compound & space group & system & functional & remark & result \\
\hline
Ba3SrO4 & Cmmm & interstitial H & DD-RSH-CAM & - & ε(+/-) − E$_{v}$ 3.78 eV; E$_{c}$ − ε(+/-) 0.94 eV \\
sinoite (Si$_{2}$N$_{2}$O) & - & F–P complex ($\mathrm{F_{O}}$–$\mathrm{P_{Si}}$) & PBE0 & - & ε(2+/+) − E$_{v}$ 2.44 eV; ε(+/0) − E$_{v}$ 2.64 eV; ε(0/2-) − E$_{v}$ 5.66 eV \\
In2MoO4(TeO3)2 & P21/c & In vacancy, site 4e at 0.18 0.74 0.13 & r²SCAN+rVV10 with HSE06 band edges & - & ε(+/-) − E$_{v}$ 1.71 eV; E$_{c}$ − ε(+/-) 2.21 eV; ε(-/3-) − E$_{v}$ 1.83 eV; E$_{c}$ − ε(-/3-) 2.09 eV \\
Cd$_{2}$SeS & P$\bar{4}$m2 & S self-interstitial ($\mathrm{S_{i}}$) & HSE06 & - & ε(2+/+) − E$_{v}$ 0.07 eV; E$_{c}$ − ε(2+/+) 1.69 eV; ε(+/0) − E$_{v}$ 0.48 eV; E$_{c}$ − ε(+/0) 1.28 eV \\
Cu2Al2Te3Se & C2 & Al vacancy & r²SCAN+rVV10 with HSE06 band edges & further charges may be stable & ε(2-/3-) − E$_{v}$ 0.91 eV; E$_{c}$ − ε(2-/3-) 1.14 eV \\
CdZnSe$_{2}$ & Pmn2$_{1}$ & In atom occupying a Cd lattice site ($\mathrm{In_{Cd}}$) & HSE06 & - & ε(+/0) − E$_{v}$ 1.83 eV; E$_{c}$ − ε(+/0) 0.02 eV \\
Ag2BeGeSe4 & I-4 & Ge on Be's site & DD-RSH-CAM & further charges may be stable & ε(2+/0) − E$_{v}$ 1.12 eV; E$_{c}$ − ε(2+/0) 0.94 eV \\
wurtzite ZnO & P6$_{3}$mc & Li–Mg complex ($\mathrm{Li_{Zn}}$–$\mathrm{Mg_{Zn}}$) & PBE0 & - & ε(0/-) − E$_{v}$ 0.50 eV \\
rutile SnO$_{2}$ & P4$_{2}$/mnm & In–Zn complex ($\mathrm{In_{Sn}}$–$\mathrm{Zn_{Sn}}$) & HSE06 & the host may rearrange around In_Sn–Zn_Sn(-1) & ε(-/2-) − E$_{v}$ 1.56 eV; E$_{c}$ − ε(-/2-) 1.28 eV \\
M-HoTaO$_{4}$ & - & Ta self-interstitial ($\mathrm{Ta_{i}}$) & DD-RSH-CAM & further charges may be stable; 4f levels left out & ε(0/-) − E$_{v}$ 5.47 eV; E$_{c}$ − ε(0/-) 1.50 eV \\
NaBH4 & P42/nmc & Si on B's site & r²SCAN with HSE06 band edges & - & ε(+/0) − E$_{v}$ 5.14 eV; E$_{c}$ − ε(+/0) 2.47 eV; ε(0/-) − E$_{v}$ 5.15 eV; E$_{c}$ − ε(0/-) 2.47 eV \\
alpha-quartz SiO$_{2}$ & P3$_{2}$21 & C–Mg complex ($\mathrm{C_{O}}$–$\mathrm{Mg_{Si}}$) & PBE0 & C_O–Mg_Si(+1) may not be converged & ε(+/0) − E$_{v}$ 4.83 eV \\
Y$_{2}$Mo$_{4}$O$_{15}$ & P2$_{1}$/c & Mo self-interstitial ($\mathrm{Mo_{i}}$) & r²SCAN with HSE06 band edges & - & ε(3+/2+) − E$_{v}$ 3.25 eV; E$_{c}$ − ε(3+/2+) 1.55 eV \\
Cd$_{5}$TeS$_{4}$ & I$\bar{4}$m2 & F atom occupying a Te lattice site ($\mathrm{F_{Te}}$) & r²SCAN+rVV10 with HSE06 band edges & further charges may be stable & ε(+/-) − E$_{v}$ 1.00 eV; E$_{c}$ − ε(+/-) 0.38 eV \\
half-Heusler VRuSb & F-43m & interstitial H & r²SCAN with HSE06 band edges & further charges may be stable & ε(+/-) − E$_{v}$ 1.09 eV; E$_{c}$ − ε(+/-) 0.07 eV \\
Ba$_{3}$SnP$_{3}$ & P2$_{1}$/c & C atom occupying a P lattice site ($\mathrm{C_{P}}$), site 4e at 0.17 0.13 0.43 & HSE06 & - & ε(+/0) − E$_{v}$ 0.22 eV; E$_{c}$ − ε(+/0) 1.16 eV; ε(0/-) − E$_{v}$ 0.38 eV; E$_{c}$ − ε(0/-) 1.00 eV \\
cubic In$_{2}$O$_{3}$ & - & Zr–F complex ($\mathrm{Zr_{In}}$–$\mathrm{F_{i}}$) & HSE06 & - & ε(+/0) − E$_{v}$ 0.69 eV; E$_{c}$ − ε(+/0) 1.91 eV \\
La$_{2}$CuGaSe$_{5}$ & Cmc2$_{1}$ & N atom occupying a Se lattice site ($\mathrm{N_{Se}}$), site 4a at 0 0.29 0.03 & r²SCAN+rVV10 with HSE06 band edges & - & ε(0/-) − E$_{v}$ 0.61 eV; E$_{c}$ − ε(0/-) 0.79 eV \\
wurtzite AlN & P63mc & Mg on Al's site next to S on N's site & r2SCAN & at or just beyond a band edge in HSE06 & ε(0/-) − E$_{v}$ 5.07 eV \\
chalcopyrite ZnSiSb$_{2}$ & - & Li atom occupying a Zn lattice site ($\mathrm{Li_{Zn}}$) & HSE06 & - & ε(0/-) − E$_{v}$ 0.01 eV; E$_{c}$ − ε(0/-) 1.16 eV \\
Hg$_{3}$Se$_{2}$Cl$_{2}$ & I2$_{1}$3 & Cr atom occupying a Hg lattice site ($\mathrm{Cr_{Hg}}$) & DD-RSH-CAM & further charges may be stable & ε(2+/+) − E$_{v}$ 0.24 eV; E$_{c}$ − ε(2+/+) 3.30 eV \\
CaF$_{2}$ & Fm$\bar{3}$m & La–H complex ($\mathrm{La_{Ca}}$–$\mathrm{H_{i}}$) & r2SCAN & La_Ca–H_i(+2) is lower with its parts further apart & ε(2+/0) − E$_{v}$ 3.72 eV \\
α-Al$_{2}$O$_{3}$ & R$\bar{3}$c & O vacancy ($\mathrm{V_{O}}$) & HSE06 & further charges may be stable & ε(2+/+) − E$_{v}$ 3.47 eV; E$_{c}$ − ε(2+/+) 4.63 eV; ε(+/0) − E$_{v}$ 4.06 eV; E$_{c}$ − ε(+/0) 4.03 eV; ε(0/2-) − E$_{v}$ 7.91 eV; E$_{c}$ − ε(0/2-) 0.18 eV \\
Ti$_{3}$O$_{3}$N$_{2}$ & Cm & Mn atom occupying a Ti lattice site ($\mathrm{Mn_{Ti}}$), site 2a at 0.73 0 0.89 & HSE06 & - & ε(0/-) − E$_{v}$ 1.92 eV; E$_{c}$ − ε(0/-) 1.05 eV \\